[r2SCAN] SnGeSb4Te8 (Cm) (remark: doubtful: it includes the strain energy of another functional's geometry): formation energy = -0.11 eV per atom
[PET-MAD-S 1.6 (machine-learned potential)] Sb4SeTe5 (C2/m): shear modulus (Hill average) = 14.51 GPa, Young's modulus (Hill average) = 35.87 GPa, Poisson's ratio (Hill average) = 0.236, longitudinal speed of sound in a polycrystal = 2.642 km/s, transverse speed of sound in a polycrystal = 1.552 km/s, elastic Debye temperature = 159.4 K
[PBE+D3(BJ)] MoReS3Te (P3m1), Sb-on-Te substitution (SbTe), 1 in 4: lattice constant a = 3.184 Å, lattice constant c = 12.59 Å, mean distance from the doped site to its 3 nearest neighbours = 2.793 Å, change in volume per atom = 0.087 %
[PBE] L12 MnNi3 (Pm-3m): density of states within about 0.2 eV of the Fermi level = 1.040 states/eV per atom, spin polarisation near the Fermi level = 7.53 %, largest spin moment on one atom = 3.096 μB; vs expt.: ordered moment 3.18 μB (Cu3Au type, ordered, for Mn, 298 K, neutron diffraction)
[PET-OMat-S (machine-learned potential)] Th-Co-Au compound Th2Co3Au (P-6m2): formation energy = -0.25 eV per atom
[PBEsol] ScY2AlN4 (scandium yttrium aluminum nitride) (P-42m): lattice constant a = 4.973 Å, lattice constant c = 4.807 Å
[PBEsol] TaNbC, (11-20) film, about 9 Å thick, with V for the outermost Ta: work function = 3.56 eV
[PBEsol] Se (P3_121), neutral O interstitial (O_i), 27-atom cell, from the pure elements: formation energy = -0.05 eV